{"compound": "Eu2 O2 Se1", "space_group": "P-3m1, no. 164", "system": "uniaxial [11-20] strain of -2%", "method": "PBEsol", "mean transverse strain [%]": 0.697}
{"compound": "Ag1 Au1 Cu1 In1", "space_group": "P4_2/mmc, no. 131", "method": "SevenNet-0 (machine-learned potential)", "shear modulus (Hill average) [GPa]": 10.88, "Young's modulus (Hill average) [GPa]": 31.53, "elastic constant C11 [GPa]": 120.2, "elastic constant C12 [GPa]": 97.66, "elastic constant C13 [GPa]": 93.09, "elastic constant C33 [GPa]": 130.9}
{"compound": "beta-aluminium titanate", "space_group": "Cmcm, no. 63", "system": "uniaxial [001] strain of +2%", "method": "rigid-ion Morse (force field)", "remark": "doubtful: it relaxed to a cell whose proportions differ from the given one's by over 8%", "energy relative to the unstrained cell [meV/atom]": 2.012, "uniaxial stress, positive in tension [GPa]": 3.062}
{"compound": "Mg2 S1 Te4 Zn3", "space_group": "R3m, no. 160", "method": "r²SCAN", "remark": "without LO-TO splitting", "top optical phonon [cm-1]": 361}